First-principles data

Formula & Symmetry & Case & Theory & Remark & Result \\
\hline
cubic Pd₂Si (palladium silicide) & Fm3̄m & arsenic-on-silicon substitution, 1 in every 8 substituted & MS-B86bl & - & density of states within about 0.4 eV of the Fermi level 0.499 states/eV per atom \\
LiTaCoGa & F-43m & (110) surface, 10.3 Å film & mBEEF & - & work function 3.51 eV \\
tetragonal Ir₂CuZn₅ & I4/mmm & ruthenium-on-iridium substitution, 1 in every 8 substituted & r2SCAN-L & doubtful: it includes the strain energy of another functional's geometry & substitution energy 0.33 eV \\
CaLaPtSi & Pm & - & DFT (PBEsol) & - & bulk modulus 69 GPa \\
rhombohedral CaIn₂As₂O₇ & R32 & iridium-on-arsenic substitution, 1 in every 6 substituted & MS1 & doubtful: it includes the strain energy of another functional's geometry & substitution energy 4.93 eV \\
Y7In2Se3 & C2/m & - & BLYP & - & density of states within about 0.4 eV of the Fermi level 0.895 states/eV per atom \\
trigonal TaTiMoAl₈Ni & P3m1 & - & DFT (r2SCAN) & - & formation energy -0.32 eV/atom \\
monoclinic Al₆PAs₅ & C2 & neutral arsenic vacancy (site 3 of 3), 48 atoms per supercell, pure elements as reference & DFT (LDA) & doubtful: it includes the strain energy of another functional's geometry & formation energy 4.14 eV \\
MoPd9Ag2 & P4/mmm & neutral O interstitial, 24-atom cell & HSE12s & - & density of states within about 0.4 eV of the Fermi level 0.468 states/eV per atom \\
tetragonal CaZn₂GaSi & I4̄m2 & cadmium-on-gallium substitution, 1 in every 5 substituted & DFT (PBEsol) & - & substitution energy 0.43 eV \\
monoclinic GeSb₂SeTe₃ & Pm & - & HSE06@PBE & - & calculated band gap 0.51 eV \\
cubic BaSi₂ (barium disilicide) & P4₃32 & scandium-on-barium substitution, 1 in every 8 substituted & DFT (PBEsol) & - & substitution energy 1.15 eV \\
tetragonal PuPt₂Si₂ (100) & P4/nmm & slab thickness = 6.3 Å & SOGGA & not the ground state & net magnetic moment 1.11 μB/atom \\
tetragonal TaNbNi₈Al₂ & P4̄m2 & - & DFT (PBEsol) & - & volume 12.1 Å³/atom \\
1T-PtS2 & P-3m1 & Nb substituting for Pt, 1 in 9 & r2SCAN+rVV10 & - & lattice constant a 3.523 Å; lattice constant c 5.436 Å; mean distance from the doped site to its 6 nearest neighbours 2.496 Å; change in volume per atom 3.081 % \\
monoclinic Mg₂Sn₂P₃As & C2 & germanium-on-phosphorus substitution (site 1 of 2), 1 in every 12 substituted & DFT (PBEsol) & doubtful & net spin moment of the cell 0.111 μB; largest spin moment on one atom 0.033 μB \\
orthorhombic NbPt₃ & Pmmn & - & r2SCAN+D3(BJ) & - & density of states within about 0.4 eV of the Fermi level 0.555 states/eV per atom \\
trigonal TiVPt₃Si₅ & P3m1 & iron-on-platinum substitution (site 3 of 3), 1 in every 9 substituted & OFR2 & - & density of states within about 0.4 eV of the Fermi level 0.501 states/eV per atom \\
monoclinic Ba₃Pd₃Cu (001) & C2/m & slab thickness = 14.9 Å & r2SCAN+SOC & - & work function 2.45 eV \\
tetragonal Zr₂InAl (110) & P4/mmm & slab thickness = 6.5 Å & DFT (LDA) & doubtful: it includes the strain energy of another functional's geometry & surface energy 1.68 J/m2 \\
monoclinic Rb₂CaBr₄ & C2/m & - & DFT (LDA) & - & transverse speed of sound in a polycrystal 1.780 km/s; elastic Debye temperature 185.2 K \\
monoclinic Ti₅In₂ & C2/m & - & DFT (r2SCAN) & - & density of states within about 0.4 eV of the Fermi level 1.027 states/eV per atom \\
monoclinic WRh₃ & C2/m & neutral rhodium vacancy (site 2 of 3), 32-site supercell & hybrid DFT (HSE06) & - & density of states within about 0.4 eV of the Fermi level 0.504 states/eV per atom \\
trigonal Sc₃Ir₂Ga₃ & P31m & lutetium-on-scandium substitution, 1 in every 9 substituted & DFT (r2SCAN) & - & substitution energy 0.14 eV \\